DFT results

BiSc₃N (space group Pm-3m), in the unit cell of Sc₃InN
functional: LDA
density of states within about 0.2 eV of the Fermi energy: 0.827 states/eV per atom

CuZnCa₂Ba₂ (space group Amm2)
functional: r²SCAN
density of states within about 0.2 eV of the Fermi energy: 0.966 states/eV per atom

Ni₂PdCo₂ (space group C2/m)
functional: PBEsol
density of states within about 0.2 eV of the Fermi energy: 1.126 states/eV per atom
electron spin polarization in an energy window around E_F: -73.50 %
largest on-site spin moment: 1.719 Bohr magnetons

YPt2Sn2 (space group I4/mmm)
functional: r²SCAN
density of states within about 0.2 eV of the Fermi energy: 0.471 states/eV per atom

Mn₂GdSi₂ (space group I4/mmm), +0.8% (001) biaxial strain
functional: PBEsol+SOC
density of states within about 0.2 eV of the Fermi energy: 0.545 states/eV per atom
largest on-site spin moment: 6.724 Bohr magnetons
magnitude of the largest atomic orbital magnetic moment: 0.028 Bohr magnetons

TaCrIr6 (space group P4/mmm)
functional: r²SCAN
density of states within about 0.2 eV of the Fermi energy: 0.617 states/eV per atom
electron spin polarization in an energy window around E_F: 36.27 %
largest on-site spin moment: 2.538 Bohr magnetons

AlInTe₂ (space group R3m)
functional: TPSS
density of states within about 0.2 eV of the Fermi energy: 0.213 states/eV per atom
average v_F: 5.696 10⁵ m/s
energy relative to the I4/mcm phase: 86.90 meV/atom

AlGa₃N₂As₂ (space group Pm), biaxially strained by +2% in the (001) plane, cell otherwise fixed
functional: HSE06
density of states within about 0.2 eV of the Fermi energy: 0.011 states/eV per atom

L12 Pd₃Fe (space group Pm-3m), under an applied pressure of 2.5 GPa
functional: LDA
density of states within about 0.2 eV of the Fermi energy: 1.133 states/eV per atom
electron spin polarization in an energy window around E_F: -55.55 %
largest on-site spin moment: 3.111 Bohr magnetons
observed: Pd3Fe (Cu3Au type, Pm-3m) at ambient pressure: ordered moment = 2.73 μB (for Fe, 300 K, neutron diffraction and magnetization)

RuPu (space group Pm-3m), +2.4% uniaxial deformation along [110], cell otherwise fixed
functional: PBEsol+SOC
remark: doubtful
density of states within about 0.2 eV of the Fermi energy: 2.466 states/eV per atom
largest on-site spin moment: 4.259 Bohr magnetons
magnitude of the largest atomic orbital magnetic moment: 1.930 Bohr magnetons

Mo5Pd (space group Cmmm)
functional: optPBE-vdW
density of states within about 0.2 eV of the Fermi energy: 0.955 states/eV per atom

MgHf5 (space group P-62m), on the lattice of MgAg5
functional: SCAN
density of states within about 0.2 eV of the Fermi energy: 0.733 states/eV per atom

MgLa3N (space group Pmmm)
functional: r²SCAN
density of states within about 0.2 eV of the Fermi energy: 0.973 states/eV per atom

Au2Ge (space group Fm-3m)
functional: HSE06
density of states within about 0.2 eV of the Fermi energy: 0.330 states/eV per atom
average v_F: 12.40 10⁵ m/s

Au₂KPO₄ (space group I-42m)
functional: LAK
density of states within about 0.2 eV of the Fermi energy: 0.049 states/eV per atom

In₂AuTi₃ (space group P4/mmm)
functional: HSE06
density of states within about 0.2 eV of the Fermi energy: 0.542 states/eV per atom

Ga₂ZnPt₄La (space group R-3m)
functional: r²SCAN
density of states within about 0.2 eV of the Fermi energy: 0.349 states/eV per atom

NiCo₂W (space group P4/mmm), +2.4% strain applied along the [001] axis
functional: LDA
remark: doubtful: the average over energy may be far from the value at the Fermi level itself, and can even change the other way
density of states within about 0.2 eV of the Fermi energy: 0.541 states/eV per atom

Ti2TaOs (space group P4/mmm)
functional: r²SCAN
density of states within about 0.2 eV of the Fermi energy: 0.858 states/eV per atom
average v_F: 3.947 10⁵ m/s

UFe2In (space group Fm-3m)
functional: r2SCAN+SOC
remark: doubtful
density of states within about 0.2 eV of the Fermi energy: 1.761 states/eV per atom
largest on-site spin moment: 2.347 Bohr magnetons
magnitude of the largest atomic orbital magnetic moment: 1.104 Bohr magnetons

Ga₂Mn₂Y₂B (space group C2/m), -1% (100) biaxial strain
functional: AM05
density of states within about 0.2 eV of the Fermi energy: 0.605 states/eV per atom

SnTi₃ (space group Pm-3m), +1.6% (001) biaxial strain
functional: LDA
remark: doubtful: the average over energy may be far from the value at the Fermi level itself, and can even change the other way
density of states within about 0.2 eV of the Fermi energy: 1.403 states/eV per atom

IrReMoGe (space group F-43m)
functional: PBEsol
density of states within about 0.2 eV of the Fermi energy: 1.043 states/eV per atom
average v_F: 2.824 10⁵ m/s

LiCu₂Au (space group I-4m2)
functional: BEEF-vdW
density of states within about 0.2 eV of the Fermi energy: 0.290 states/eV per atom
average v_F: 9.474 10⁵ m/s

Sn₈AuNi (space group C222)
functional: PBEsol
density of states within about 0.2 eV of the Fermi energy: 0.395 states/eV per atom

Ni₃Au₂B₂ (space group C2/m)
functional: TASK
density of states within about 0.2 eV of the Fermi energy: 0.341 states/eV per atom

Zn₄CuIr₃La₂ (space group P-4m2), in the unit cell of La₂Ir₃CuAl₄
functional: optPBE-vdW
density of states within about 0.2 eV of the Fermi energy: 0.420 states/eV per atom

V₅Zr (space group Cmmm)
functional: BEEF-vdW
density of states within about 0.2 eV of the Fermi energy: 1.856 states/eV per atom

HfWCN (space group P3m1)
functional: vdW-DF-C09
density of states within about 0.2 eV of the Fermi energy: 0.328 states/eV per atom

rock-salt CdTe (space group Fm-3m), -1.5% biaxial strain in the (111) plane
functional: vdW-DF3-opt2
density of states within about 0.2 eV of the Fermi energy: 0.482 states/eV per atom
average v_F: 5.641 10⁵ m/s
total energy per atom referenced to zero strain: 2.950 meV/atom
mean in-plane stress σ_∥ (positive = tensile): -1.063 GPa

2H-NbS2 (space group P63/mmc)
functional: rSCAN
density of states within about 0.2 eV of the Fermi energy: 0.889 states/eV per atom

TiCuPbH₆ (space group F-43m)
functional: r²SCAN
density of states within about 0.2 eV of the Fermi energy: 0.400 states/eV per atom
electron spin polarization in an energy window around E_F: 81.38 %
largest on-site spin moment: 0.616 Bohr magnetons